Simulation summary

PET-OMat-S (machine-learned potential) run on NiAsS (space group Pca2₁), (1 0 0) surface plane, t_film = 11.2 Å finished: surface energy γ = 0.44 J/m²
r2SCAN meta-GGA run on NiSi (space group Pmmn), (001) surface, 9.4 Å film finished: surface energy γ = 2.02 J/m²
HISS run on ZnRh₂La₂ (space group C2/c), (0 0 1) surface plane, t_film = 3.8 Å (remark: doubtful: it includes the strain energy of another functional's geometry) finished: surface energy γ = 1.13 J/m²
DFT (PBEsol) run on Fe2Co5Ge (space group Pbam), (100) surface, 7.3 Å film finished: surface energy γ = 2.68 J/m²
DFT (PBEsol) run on Cr₆ZrGe₆ (space group P6/mmm), (101̄1) surface plane, t_film = 11.5 Å finished: surface energy γ = 1.95 J/m²
HSE06 hybrid DFT run on Ag₂Pd₅ (space group C2/c), (1 1 0) surface plane, t_film = 9.0 Å (remark: doubtful: it includes the strain energy of another functional's geometry) finished: surface energy γ = 1.31 J/m²
OFR2 run on Sn₃CuAuCo (space group P3̄m1), (101̄0) surface plane, t_film = 10.6 Å (remark: doubtful: it includes the strain energy of another functional's geometry) finished: surface energy γ = 1.02 J/m²
r2SCAN+rVV10 run on CoRh₄V₄ (space group I4/mmm), (0 0 1) surface plane, t_film = 5.5 Å (remark: doubtful) finished: surface energy γ = 3.04 J/m²